Rb6ZnCl8 (rubidium zinc chloride) in R-3 / r2SCAN+rVV10 shifted to the HSE06 gap / lowest photon energy with direct absorption coefficient α_dir ≥ 1 μm⁻¹: 5.79 eV / computed E_onset − Eg: 0.04 eV / lowest photon energy with direct absorption coefficient α_dir ≥ 10 μm⁻¹: 6.27 eV / α_direct at λ = 589 nm: 0.00 per μm / ideal solar cell efficiency for a 0.5 μm thick absorber with direct absorption only: 0.0 %
C19H18O in C2 / r2SCAN+rVV10 shifted to the HSE06 gap / lowest photon energy with direct absorption coefficient α_dir ≥ 1 μm⁻¹: 3.49 eV / computed E_onset − Eg: 0.00 eV / lowest photon energy with direct absorption coefficient α_dir ≥ 10 μm⁻¹: 3.53 eV / α_direct at λ = 589 nm: 0.00 per μm / ideal solar cell efficiency for a 0.5 μm thick absorber with direct absorption only: 1.3 %
C30H30ClNO6S in P1 / r2SCAN+rVV10 shifted to the HSE06 gap / lowest photon energy with direct absorption coefficient α_dir ≥ 1 μm⁻¹: 4.06 eV / computed E_onset − Eg: 0.40 eV / lowest photon energy with direct absorption coefficient α_dir ≥ 10 μm⁻¹: 4.62 eV / α_direct at λ = 589 nm: 0.00 per μm / ideal solar cell efficiency for a 0.5 μm thick absorber with direct absorption only: 0.1 %
PbTiF6 in R-3m / r2SCAN shifted to the HSE06 gap / lowest photon energy with direct absorption coefficient α_dir ≥ 1 μm⁻¹: 6.11 eV / computed E_onset − Eg: 0.10 eV / lowest photon energy with direct absorption coefficient α_dir ≥ 10 μm⁻¹: 6.19 eV / α_direct at λ = 589 nm: 0.00 per μm / ideal solar cell efficiency for a 0.5 μm thick absorber with direct absorption only: 0.0 %
Rb3NdB2O6 in P-3m1 / r2SCAN shifted to the HSE06 gap (remark: 4f levels left out) / lowest photon energy with direct absorption coefficient α_dir ≥ 1 μm⁻¹: 5.52 eV / computed E_onset − Eg: 1.14 eV / lowest photon energy with direct absorption coefficient α_dir ≥ 10 μm⁻¹: 6.60 eV / α_direct at λ = 589 nm: 0.00 per μm / ideal solar cell efficiency for a 0.5 μm thick absorber with direct absorption only: 0.0 %
Cu3Ti2Ta2O12 (copper titanium tantalum oxide) in C2/m / r2SCAN shifted to the HSE06 gap / lowest photon energy with direct absorption coefficient α_dir ≥ 1 μm⁻¹: 3.63 eV / computed E_onset − Eg: 0.37 eV / lowest photon energy with direct absorption coefficient α_dir ≥ 10 μm⁻¹: 3.68 eV / α_direct at λ = 589 nm: 0.00 per μm / ideal solar cell efficiency for a 0.5 μm thick absorber with direct absorption only: 1.0 %
NaAlNpO5 (sodium aluminum neptunium oxide) in C2/c / r2SCAN shifted to the HSE06 gap / lowest photon energy with direct absorption coefficient α_dir ≥ 1 μm⁻¹: 4.43 eV / computed E_onset − Eg: 0.69 eV / lowest photon energy with direct absorption coefficient α_dir ≥ 10 μm⁻¹: 4.61 eV / α_direct at λ = 589 nm: 0.00 per μm / ideal solar cell efficiency for a 0.5 μm thick absorber with direct absorption only: 0.0 %
BeLiAsO4 in I-4 / r2SCAN shifted to the HSE06 gap / lowest photon energy with direct absorption coefficient α_dir ≥ 1 μm⁻¹: 6.89 eV / computed E_onset − Eg: 0.27 eV / lowest photon energy with direct absorption coefficient α_dir ≥ 10 μm⁻¹: 7.27 eV / α_direct at λ = 589 nm: 0.00 per μm / ideal solar cell efficiency for a 0.5 μm thick absorber with direct absorption only: 0.0 %
C3H6ClN3O4 in Cmc21 / r2SCAN+rVV10 shifted to the HSE06 gap / lowest photon energy with direct absorption coefficient α_dir ≥ 1 μm⁻¹: 3.88 eV / computed E_onset − Eg: 0.15 eV / lowest photon energy with direct absorption coefficient α_dir ≥ 10 μm⁻¹: 5.49 eV / α_direct at λ = 589 nm: 0.00 per μm / ideal solar cell efficiency for a 0.5 μm thick absorber with direct absorption only: 0.1 %
(H3O)SO3Cl in Pnma / r2SCAN+rVV10 shifted to the HSE06 gap / lowest photon energy with direct absorption coefficient α_dir ≥ 1 μm⁻¹: 6.78 eV / computed E_onset − Eg: 0.38 eV / lowest photon energy with direct absorption coefficient α_dir ≥ 10 μm⁻¹: 7.11 eV / α_direct at λ = 589 nm: 0.00 per μm / ideal solar cell efficiency for a 0.5 μm thick absorber with direct absorption only: 0.0 %
C8H10N4O2 in P21/c / r2SCAN+rVV10 shifted to the HSE06 gap / lowest photon energy with direct absorption coefficient α_dir ≥ 1 μm⁻¹: 3.56 eV / computed E_onset − Eg: 0.13 eV / lowest photon energy with direct absorption coefficient α_dir ≥ 10 μm⁻¹: 3.57 eV / α_direct at λ = 589 nm: 0.00 per μm / ideal solar cell efficiency for a 0.5 μm thick absorber with direct absorption only: 1.0 %
K2TlLaBr6 (potassium thallium lanthanum bromide) in R3 / r2SCAN+rVV10 shifted to the HSE06 gap / lowest photon energy with direct absorption coefficient α_dir ≥ 1 μm⁻¹: 4.96 eV / computed E_onset − Eg: 0.15 eV / lowest photon energy with direct absorption coefficient α_dir ≥ 10 μm⁻¹: 5.43 eV / α_direct at λ = 589 nm: 0.00 per μm / ideal solar cell efficiency for a 0.5 μm thick absorber with direct absorption only: 0.0 %